Calculated properties

Formula & Space group & Case & measured & Functional & Remark & Mean electron mass [m_e] \\
\hline
cubic hafnium dioxide & Fm3̄m, cubic & - & - & GGA-PBE & - & 0.85 \\
Cu3TeS3Cl & R3m & -0.8% biaxial strain in the (10-10) plane & - & GGA-PBE & - & 0.37 \\
ZnIn2Se2Te2 & C2 & - & - & r²SCAN & - & 0.14 \\
BaPbZr₂O₆ & I4mm, tetragonal & +1% uniaxial strain along [100], other dimensions held & - & GGA-PBEsol & - & 0.58 \\
Li₄SrSe₂I₂ & P4/mmm, tetragonal & -2% uniaxial strain along [110] & - & RPBE & - & 0.53 \\
TiO2(B) & C2/m & -3% uniaxial strain along [010], other dimensions held & unstrained TiO2 (anatase, I41/amd): electron mass 1 m_e (approximate) & GGA-PBEsol & - & 1.90 \\
Ge₃Si₅ & Cm, monoclinic & +3% uniaxial strain along [100] & - & GGA-PBE & - & 0.26 \\
In₂GaAlP₄ & P4̄m2, tetragonal & +1% biaxial strain in the (001) plane & - & DFT-LDA & - & 0.11 \\
Mg2BrCl3 & C2/m & - & - & PBE+D3(BJ) & - & 0.35 \\
ScInN₂ & P4/nmm, tetragonal & - & - & GGA-PBE & - & 0.32 \\
Li₄AgF₅ & R3̄m, rhombohedral & - & - & GGA-PBE & - & 1.65 \\
Ga₃Al₃P₂As₄ & P3m1, trigonal & +1.12% shear strain between [1-100] and [0001] & - & GGA-PBE & doubtful & 0.11 \\